- NbOI2-type TiOF2 monolayer, zero polar displacement, clamped to the polar-phase cell: r2SCAN (remark: not checked against measurements; the polar form is unstable) total energy with respect to the polar structure 234.02 meV per 8-atom cell
- NbOI2-type NbOF2 monolayer, antipolar arrangement with alternate cell rows inverted, constrained to the polar-phase lattice: r2SCAN (remark: not checked against measurements) total energy with respect to the polar structure -8.2 meV per 8-atom cell
- an NbOI2-type monolayer of NbOCl2, at -1% biaxial strain, in a form with no polar shift, on the polar form's lattice: HSE06 on r2SCAN+rVV10 geometries (remark: not checked against measurements) total energy with respect to the polar structure 26.49 meV per 8-atom cell